Computed values

At the harmonic transition-state theory on r²SCAN+rVV10//rev-vdW-DF2 level, IrCl(ads) → Ir(ads) + Cl(ads) on I-covered Ir(111) (5.8 I atoms/nm²) (1.03 nm² surface supercell) (remark: the same calculation in rev-vdW-DF2 missed its lab check on clean surfaces' barriers) shows a log10 of the forward rate constant in s⁻¹ (200 °C) of 7.5, a log10 of the forward rate constant in s⁻¹ (300 °C) of 8.4, a log10 of the forward rate constant in s⁻¹ (400 °C) of 9.0 and a log10 of the backward rate constant in s⁻¹ (300 °C, per site at unit coverages) of 5.8.
According to harmonic transition-state theory on rev-vdW-DF2, the dissociation step *Si(CH3)2 → *SiCH3 + *CH3 on the (0001) facet of Ru (remark: this method missed its lab check on barriers) has a log10 of the forward rate constant in s⁻¹ (200 °C) of 10.8, a log10 of the forward rate constant in s⁻¹ (300 °C) of 11.2, a log10 of the forward rate constant in s⁻¹ (400 °C) of 11.4 and a log10 of the backward rate constant in s⁻¹ (300 °C, per site at unit coverages) of 5.7.
At the harmonic transition-state theory on RPBE//rev-vdW-DF2 level, the elementary step MoCl4* + B* → MoCl3* + BCl* on Mo(110) (remark: further bonds break past the saddle) shows a log10 of the forward rate constant in s⁻¹ (200 °C, per site at unit coverages) of 3.5, a log10 of the forward rate constant in s⁻¹ (300 °C, per site at unit coverages) of 5.2, a log10 of the forward rate constant in s⁻¹ (400 °C, per site at unit coverages) of 6.4 and a log10 of the backward rate constant in s⁻¹ (300 °C, per site at unit coverages) of 8.3.
According to harmonic transition-state theory on RPBE//rev-vdW-DF2, SiF2* → SiF* + F* on Si-terminated C54-TiSi2(111) (17.6 preadsorbed Si/nm²) (1.36 nm² surface supercell) (remark: the surface itself rearranges; the layer rearranges into a lower form than its reference; the layer has a lower arrangement that the search missed; the barrier may be far too high, as the path may not begin at the reactant's lowest pose; the search may have missed a lower arrangement of the layer) has a log10 of the forward rate constant in s⁻¹ (200 °C) of -5.9, a log10 of the forward rate constant in s⁻¹ (300 °C) of -2.6, a log10 of the forward rate constant in s⁻¹ (400 °C) of -0.4 and a log10 of the backward rate constant in s⁻¹ (300 °C, per site at unit coverages) of 1.1.